Calculations on tetragonal IrCu2Nb (P4/mmm) with PBEsol yield a density of states within about 0.2 eV of the Fermi level of 0.954 states/eV per atom, a mean Fermi velocity of 3.436 10⁵ m/s, a shear modulus (Hill average) of 52.58 GPa, a Young's modulus (Hill average) of 146.0 GPa, an elastic constant C11 of 295.4 GPa and an elastic constant C12 of 232.5 GPa. Calculations on trigonal Sn3Ag (P-3m1) with PBE+D3(BJ) yield a density of states within about 0.2 eV of the Fermi level of 0.498 states/eV per atom and a mean Fermi velocity of 9.175 10⁵ m/s. With LDA, we obtain for cubic CdO (Fm-3m) ((111) plane strained biaxially by -0.75%) (remark: doubtful) a density of states within about 0.2 eV of the Fermi level of 0.044 states/eV per atom. Calculations on hexagonal Nb2RuZrN4 (P-6m2) (same cell size and shape as ZrTaNb2N4) with PBEsol (remark: doubtful) yield a density of states within about 0.2 eV of the Fermi level of 0.502 states/eV per atom. With PBE, we obtain for tetragonal Al2GaPN4 (I-42m) a density of states within about 0.2 eV of the Fermi level of 0.152 states/eV per atom. With LDA, we obtain for trigonal Ga2Ni (P-3m1) (same cell size and shape as NiAl2) a density of states within about 0.2 eV of the Fermi level of 0.401 states/eV per atom. With AM05, we obtain for cubic CuY (Pm-3m) a density of states within about 0.2 eV of the Fermi level of 0.576 states/eV per atom, a mean Fermi velocity of 5.895 10⁵ m/s, a Drude plasma energy (mean over directions) of 5.294 eV and a resistivity times mean free path, ρλ (mean over directions) of 10.96 10⁻¹⁶ Ω m². Calculations on AuCu3-type In3Sc with r2SCAN yield a density of states within about 0.2 eV of the Fermi level of 0.459 states/eV per atom.